Simulation summary

Q: What does GGA-PBEsol give for an As(O) center in magnesium monoxide (MgO) (substitution level 1/16)?
A: The net spin magnetisation per cell is 0.999 Bohr magnetons and the largest atomic spin magnetic moment is 0.316 Bohr magnetons.